Calculated properties

SevenNet-l3i5+D3(BJ) (machine-learned potential) run on rhombohedral ordered In0.5Ga0.5S (space group No. 160) finished: elastic constant C44 = 5.50 GPa, Poisson's ratio (Hill average) = 0.333
DFT-PBEsol run on trigonal ordered Mg0.5Cd0.5Be2Te3 (space group No. 156) finished: bulk modulus = 50 GPa
DFT-r2SCAN run on CsKBiF6 (space group P3m1) finished: formation energy = -2.61 eV per atom
DFT-HSE06 run on SrNiPtZn2 (space group Cmcm) (remark: without LO-TO splitting) finished: highest zone-center phonon frequency = 208 cm⁻¹
DFT-HSE06 run on trigonal MgPd3Au2 (space group No. 164) finished: elastic constant C33 = 263.3 GPa, elastic constant C44 = 32.90 GPa, Poisson's ratio (Hill average) = 0.381, longitudinal speed of sound in a polycrystal = 3.844 km/s, transverse speed of sound in a polycrystal = 1.688 km/s, elastic Debye temperature = 224.6 K
DFT-PBEsol run on InGa3P2Sb2 (space group R3m), +4.5% shear strain between [11-20] and [1-100] finished: energy relative to the unstrained cell = 5.451 meV/atom, shear stress = 1.465 GPa
DFT-HSE06 run on hexagonal HfNiP (space group No. 187) (remark: doubtful: it includes the strain energy of another functional's geometry) finished: formation energy = -1.21 eV per atom
DFT-r2SCAN run on monoclinic Ga2S2Se (space group No. 9) finished: formation energy = -0.79 eV per atom
DFT-HSE06 run on hexagonal InSnSb (space group No. 186), -1.2% uniaxial strain along [0001] (remark: doubtful) finished: density of states within about 0.2 eV of the Fermi level = 0.346 states/eV per atom
DFT-PBEsol run on tetragonal WFe2Ni (space group No. 123), at 2.5 GPa finished: density of states within about 0.2 eV of the Fermi level = 0.948 states/eV per atom, mean Fermi velocity = 2.434 10⁵ m/s, spin polarisation near the Fermi level = -20.01 %, largest spin moment on one atom = 0.917 μB
r²SCAN+SOC run on trigonal Al3BN2P2 (space group No. 156) finished: formation energy = -0.78 eV per atom
DFT-r2SCAN run on trigonal Al3P2As (space group No. 156), at 2 GPa finished: lattice constant a = 3.888 Å, lattice constant c = 9.524 Å, density = 2.901 g/cm³, mean distance to the nearest neighbour = 2.365 Å, shortest distance from As to its first shell of neighbours = 2.405 Å, longest distance from As to its first shell of neighbours = 2.433 Å